When CrMo [Pm-3m] is calculated with PET-OMAD-S (machine-learned potential), the atomic volume is 13.3 A^3/atom.